DFT results

a shorted capacitor of wurtzite AlN (0001) between Ru(0001) electrodes (10 cation planes thick, hcp Ru strained to fit the film, abrupt single-domain model) was studied in TASK on r2SCAN+rVV10 geometries (remark: the same calculation in r2SCAN+rVV10 missed its lab check; sensitive to the k-mesh; includes any change in the interface's bonding), where its change in electron Schottky barrier height on polarization reversal (P away from minus toward the electrode) equals -0.15 eV.
a short-circuited Pt(001)/PbTiO₃(001)/Pt(001) capacitor with a tetragonal P4mm film (17 cation planes thick, ending in TiO2, fcc Pt strained to fit the film, abrupt single-domain model, with Nb in place of all the outermost cations at its top interface, at the bottom electrode) was studied in TASK on r2SCAN+rVV10 geometries (remark: the same calculation in r2SCAN+rVV10 missed its lab check; includes any change in the interface's bonding), where its change in electron Schottky barrier height on polarization reversal (P away from minus toward the electrode) equals 0.42 eV.
a shorted capacitor of polar (Pca21) HfO2 (001) between N-ended ZrN(111) electrodes (8 cation planes thick, rock-salt ZrN strained to fit the film, abrupt single-domain model, polarization counted from cubic fluorite) was studied in TASK on r2SCAN+rVV10 geometries (remark: the same calculation in r2SCAN+rVV10 missed its lab check; the electrode is strained by up to 6.9%; an electrode reconstructed; includes any change in the interface's bonding), where its change in electron Schottky barrier height on polarization reversal (P away from minus toward the electrode) equals -1.33 eV.
a shorted capacitor of polar (Pca21) Hf0.5Zr0.5O2 (001) on Ti-ended TiN(111) and under W(110) (8 cation planes thick, ordered alloy, rock-salt TiN and bcc W strained to fit the film, abrupt single-domain model, polarization counted from cubic fluorite, at the bottom electrode) was studied in RPBE on r2SCAN+rVV10 geometries (remark: the same calculation in r2SCAN+rVV10 missed its lab check; includes any change in the interface's bonding), where its change in electron Schottky barrier height on polarization reversal (P away from minus toward the electrode) equals 0.57 eV.
FE HfO₂(001) (Pca2_1) between Si-terminated MoSi₂(001) plates with no voltage across them (8 cation planes thick, tetragonal MoSi2 strained to fit the film, abrupt single-domain model, polarization counted from cubic fluorite) was studied in LDA on r2SCAN+rVV10 geometries (remark: the same calculation in r2SCAN+rVV10 missed its lab check; includes any change in the interface's bonding), where its change in electron Schottky barrier height on polarization reversal (P away from minus toward the electrode) equals -0.62 eV.
a wurtzite-structured AlN(0001) thin film with titanium (0001) top and bottom electrodes shorted together (8 cation planes thick, hcp Ti strained to fit the film, single domain) was studied in PBEsol with a finer k-mesh on r2SCAN+rVV10 geometries (remark: the same calculation in r2SCAN+rVV10 missed its lab check; the electrode is strained by up to 5.9%; an interface reacted; includes any change in the interface's bonding), where its change in electron Schottky barrier height on polarization reversal (P away from minus toward the electrode) equals -0.96 eV.
t-KNbO₃(001) (space group P4mm) between VN(001) electrodes in short circuit (17 cation planes thick, ending in NbO2, rock-salt VN strained to fit the film, abrupt single-domain model) was studied in RPBE on r2SCAN+rVV10 geometries (remark: the same calculation in r2SCAN+rVV10 missed its lab check; sensitive to the k-mesh; carriers spilled into the film in r2SCAN+rVV10, so barriers and fields reflect a pinned band edge, not the interface; includes any change in the interface's bonding), where its change in electron Schottky barrier height on polarization reversal (P away from minus toward the electrode) equals 0.03 eV.
Within LDA on r2SCAN+rVV10 geometries, a short-circuited metal-ferroelectric-metal capacitor with (001)-oriented Pca21 Hf₀.₅Zr₀.₅O₂ and RuAl(110) electrodes (monodomain ordered-alloy ferroelectric 6 cation layers thick, CsCl-type RuAl constrained to its in-plane lattice, abrupt interfaces, polarization with respect to Fm-3m fluorite) (remark: the same calculation in r2SCAN+rVV10 missed its lab check; the film is so thin that its interfaces distort its middle; includes any change in the interface's bonding) is found to have a change in electron Schottky barrier height on polarization reversal (P away from minus toward the electrode) of 0.09 eV.